First-principles data

Task: estimate the r²SCAN+rVV10 result for the (011) surface plane of AsTeS₃ (space group P2₁/c, No. 14) (S-terminated, with Te beneath, from the bulk band edges).
Answer: electron affinity (EA) 5.0 eV

Q: What does r²SCAN with HSE06 band edges give for interstitial N (Nᵢ) in A-La₂O₃ (remark: further charges may be stable)?
A: The number of unpaired electrons (q = +3) is 0.00, the number of unpaired electrons (q = +2) is 1, the number of unpaired electrons (q = +1) is 2, the number of unpaired electrons (q = 0) is 1, the number of unpaired electrons (q = -1) is 0.00 and the number of unpaired electrons (q = -3) is 0.00.

Task: estimate the r²SCAN+rVV10 result for the (0001) surface plane of Mo₂WO₈ (space group P3̄m1, No. 164) (O-terminated, with Mo beneath).
Answer: surface relaxation Δz of the outer O atoms (relative to the slab center, outward positive) 0.00 Å

Q: What does DFT-r2SCAN give for the (110) surface of Co4Ga3Ge (space group P4/mmm) (ending in Co4Ga3Ge over Co4Ga3Ge)?
A: The work function is 4.8 eV.